First-principles data

| formula | case | method | remark | activation energy relative to the separately adsorbed reactants [eV] |
|---|---|---|---|---|
| surface step Ir(CH2CHCH2)(CO)3* + O* → Ir(CH2CHCH)(CO)3* + OH* on an Ir(111) slab carrying 7.4 preadsorbed O atoms per nm² | surface cell area 1.61 nm² | r2SCAN+rVV10//rev-vdW-DF2 | the same calculation in rev-vdW-DF2 missed its lab check on clean surfaces' barriers; a ligand is bound by another atom than usual; an adsorbed state may be short-lived; the barrier may be far too high, as the path may not begin at the reactant's lowest pose | 1.75 |
| elementary step Rh(1,3-cyclohexadiene)* + O* → Rh* + cyclo[CH(O)CHCH2CH2CHCH]* over Rh(100) | chd: 1,3-cyclohexadiene | r2SCAN+rVV10//rev-vdW-DF2 | the same calculation in rev-vdW-DF2 missed its lab check; the saddle is only one stage's, and another may be higher; a lower path, on which other bonds change too, may exist; the barrier may be too low, as DFT didn't follow the whole path; the barrier may be far too high, as the path may not begin at the reactant's lowest pose; DFT didn't follow the whole path | 1.80 |
| reaction AlCl* + H* → Al* + HCl* on Al/Cu-terminated θ-CuAl2(101) | - | RPBE//rev-vdW-DF2 | - | 1.77 |
| the reaction Ru(EtCp)2* + O* → Ru(EtCp)* + cyclo[C(CH2CH3)(O)CHCHCHCH]* on Ru(0001) precovered with 7.5 O per nm² | 1.59 nm² cell | r2SCAN+rVV10//rev-vdW-DF2 | the same calculation in rev-vdW-DF2 missed its lab check on clean surfaces' barriers; the path may rise further; only an estimate, as no saddle converged | 1.41 |
| surface step NH3* + F* → NH2* + HF* on an Mo(321) slab carrying 10.8 preadsorbed F atoms per nm² | surface cell area 1.11 nm² | rev-vdW-DF2 | this method missed its lab check on clean surfaces' barriers; a lower minimum lies just before the saddle | 0.94 |